According to transition-state theory on HSE06-D3(BJ)//r2SCAN+rVV10, the reaction O-H* + Ni(dmap)2 → O-Ni(dmap)* + Hdmap (Ni(dmap)2 = bis(1-dimethylamino-2-propoxo)nickel) at a full inhibitor layer of (dimethylamino)trimethylsilane (bound by SiMe3(NMe2) + H* → SiC3H9* + C2H7N; 2.8 per nm²) on a-SiO2 with a surface OH coverage of 4.1 per nm² (1.45 nm² slab cell, gas phase at 10 Pa) (remark: not checked against measurements; crowded by its periodic images; from a constrained structure, not a true saddle; its electronic state is in doubt; one patch of a glass that a learned potential made; the final products' energy is unknown; the slab has a lower form; with estimated vibrations) has a log10(r_net / s⁻¹) per site at 150 °C, competing reactions neglected of -31.9, a log10(r_net / s⁻¹) per site at 250 °C, competing reactions neglected of -26.7 and a log10(r_net / s⁻¹) per site at 350 °C, competing reactions neglected of -23.2.

According to transition-state theory on ωB97M-V//r2SCAN+rVV10, the reaction O-H* + Ru(EtCp)2 → O-Ru(EtCp)* + EtCpH (Ru(EtCp)2 = bis(ethylcyclopentadienyl)ruthenium) at a full inhibitor layer of (dimethylamino)trimethylsilane (bound by SiMe3(NMe2) + H* → SiC3H9* + C2H7N; 2.5 per nm²), less one molecule per cell, on amorphous Si2N2O surface terminated with 1.7 NH2, 3.4 OH and 3.4 NH groups per nm² (1.18 nm² slab cell, gas phase at 10 Pa) (remark: not checked against measurements; its edge-sharing tetrahedra may be unusually reactive; one patch of a glass that a learned potential made; the slab has a lower form; with estimated vibrations) has a log10(r_net / s⁻¹) per site at 150 °C, competing reactions neglected of -27.4, a log10(r_net / s⁻¹) per site at 250 °C, competing reactions neglected of -22.5 and a log10(r_net / s⁻¹) per site at 350 °C, competing reactions neglected of -19.1.